{"compound": "amorphous InGaZnO4 (cooled at 270 K/ps)", "system": "O atom (bonded to 1 In, 1 Ga and 1 Zn; 3.05 Å from the defect) at an O vacancy (charge 0; the missing O was bonded to 2 In and 2 Zn; nearest metals Zn at 1.5 Å, Zn at 1.9 Å, In at 1.9 Å, In at 2.4 Å and Ga at 3.5 Å)", "method": "DFT-r2SCAN", "remark": "not checked against measurements; a learned potential made the glass; with the core hole its sign may differ", "O 1s BE shift (initial state only) vs. mean O BE of the defect-free film [eV]": -0.21, "initial-state chemical shift of the O 1s XPS binding energy from the same atom's defect-free value [eV]": -0.04}